1. Al2AsN (Cm): PBEsol calculated band gap 1.30 eV
2. CaZnSi2N4 (I-4): N12 calculated band gap 3.00 eV
3. (101) Ta4RhCo surface (P4/mcc), 3.9 Å thick: HSE06 calculated band gap 0.00 eV
4. Li2ZnSi (P63/mmc): HISS calculated band gap 0.00 eV
5. SrMgZnSb2O8 (P3): HSE06 (remark: doubtful: two programs disagree under PBEsol) calculated band gap 3.83 eV
6. Fe13Ir3 (P4/mmm): PBEsol+DMFT calculated band gap 0.00 eV
7. (010) Zr2TiIr2In3 surface (Amm2), 6.4 Å thick: HISS calculated band gap 0.00 eV
8. MgZn2SSe2 (I-4m2), (100) surface, 9.9 Å film: LDA calculated band gap 1.98 eV
9. TiV3 (Cmcm), (001) surface, 6.3 Å film: HSEsol calculated band gap 0.00 eV
10. (110) Ni2CuSb surface (Fm-3m), 8.3 Å thick: HSE12s+SOC calculated band gap 0.00 eV
11. (100) BaCoAuP surface (P4/nmm), 7.6 Å thick: HSE06 calculated band gap 0.00 eV
12. HfPtPd2 (Cmcm): HSE06 calculated band gap 0.00 eV
13. (100) K2NaNbO4 surface (I-4), 14.3 Å thick: PBEsol calculated band gap 3.30 eV
14. In2PBi (I-42d): r2SCAN+SOC (remark: doubtful: so small a gap may close between the k-points) calculated band gap 0.05 eV
15. (110) Sr4Mg3Al surface (P4/mmm), 14.3 Å thick: HSE06 calculated band gap 0.00 eV
16. (110) Ta8Au surface (I4/mmm), 13.6 Å thick: HSE06 calculated band gap 0.00 eV
17. MoNiCu2 (P4mm), (110) surface, 9.1 Å film: r2SCAN calculated band gap 0.00 eV
18. Co2Fe3Ni3 (P4mm): r2SCAN calculated band gap 0.00 eV
19. SbSeCl (P63mc): GW (G0W0@HSE06) calculated band gap 1.88 eV
20. Au5CuBi4 (I4), (110) surface, 12.1 Å film: PBEsol calculated band gap 0.00 eV
21. hafnium germanate (I41/amd): DSH calculated band gap 7.60 eV
22. SrFeO6I (P312): HISS (remark: not the ground state) calculated band gap 4.14 eV
23. PbCd2ZnSe4 (Cm), (010) surface, 10.6 Å film: HSE06 calculated band gap 1.83 eV
24. Cd3ZnS3Te (P1): HSE06 calculated band gap 1.20 eV
25. MgCu2Se2, (11-20) thin film, film thickness ~8 Å, plane indexed on the ordered lattice, Te replacing the outermost Se atoms: LDA calculated band gap 0.50 eV
26. (11-20) RuIr surface (P-6m2), 5.4 Å thick: r2SCAN+SOC calculated band gap 0.00 eV
27. (101) Ca5Pd4Au surface (P4/mmm), 13.7 Å thick: HISS calculated band gap 0.00 eV
28. NiTaO4 (I41md): SOGGA (remark: doubtful: the result may owe much to the strain of another method's geometry) calculated band gap 0.58 eV
29. (110) TiNbRu2 surface (P4/mmm), 10.8 Å thick: r2SCAN+D3(BJ)-ATM+SOC calculated band gap 0.00 eV
30. TaW4Mo (P21/m): r2SCAN calculated band gap 0.00 eV
31. Nb5Al (Cmmm): HSE06 calculated band gap 0.00 eV
32. (110) TaOsSb surface (F-43m), 8.7 Å thick: HSE06 calculated band gap 0.38 eV